Crystal, Space group, Method, Result
MnN₃NaPa, No. 12, r²SCAN shifted to the HSE06 gap, refractive index extrapolated to infinite wavelength 2.94; ε∞ 8.62; real part of the complex refractive index at 589 nm 3.38; Δn (long-wavelength limit) 0.539; optical anisotropy Δn (589 nm) 0.880; direct absorption onset at α = 1 μm⁻¹ 1.53 eV
Ca₃S₈Sr₃Ti, No. 166, r²SCAN+rVV10 shifted to the HSE06 gap, refractive index extrapolated to infinite wavelength 2.24; ε∞ 5.02; real part of the complex refractive index at 589 nm 2.43; Δn (long-wavelength limit) 0.002; optical anisotropy Δn (589 nm) 0.001; direct absorption onset at α = 1 μm⁻¹ 2.59 eV
C₁₅H₈F₅NO₃, No. 4, r²SCAN+rVV10 shifted to the HSE06 gap, refractive index extrapolated to infinite wavelength 1.72; ε∞ 2.95; real part of the complex refractive index at 589 nm 1.76; Δn (long-wavelength limit) 0.332; optical anisotropy Δn (589 nm) 0.382; Abbe number Vd 21
beta-bismuth(I) iodide, -, r²SCAN+rVV10 shifted to the HSE06 gap, refractive index extrapolated to infinite wavelength 3.11; ε∞ 9.67; real part of the complex refractive index at 589 nm 3.80; Δn (long-wavelength limit) 0.290; optical anisotropy Δn (589 nm) 0.288; direct absorption onset at α = 1 μm⁻¹ 1.30 eV
Tl3PaF8, Pm-3m, r²SCAN shifted to the HSE06 gap, refractive index extrapolated to infinite wavelength 1.77; ε∞ 3.13; real part of the complex refractive index at 589 nm 1.81; Abbe number Vd 26; direct absorption onset at α = 1 μm⁻¹ 4.48 eV; theoretical absorption onset energy minus bandgap 0.07 eV
C12H18Mn3N4O18, P-1, r²SCAN+U+rVV10 shifted to the HSE06 gap, refractive index extrapolated to infinite wavelength 1.72; ε∞ 2.95; real part of the complex refractive index at 589 nm 1.76; Δn (long-wavelength limit) 0.329; optical anisotropy Δn (589 nm) 0.364; direct absorption onset at α = 1 μm⁻¹ 2.67 eV
YMoB4, Pbam, r²SCAN shifted to the HSE06 gap, refractive index extrapolated to infinite wavelength 5.32; ε∞ 28.3; real part of the complex refractive index at 589 nm 3.88; Δn (long-wavelength limit) 0.455; optical anisotropy Δn (589 nm) 0.331; direct absorption onset at α = 1 μm⁻¹ 0.67 eV
CaCuHg2F8, P-1, r²SCAN shifted to the HSE06 gap, refractive index extrapolated to infinite wavelength 1.62; ε∞ 2.62; real part of the complex refractive index at 589 nm 1.63; Δn (long-wavelength limit) 0.047; optical anisotropy Δn (589 nm) 0.052; Abbe number Vd 50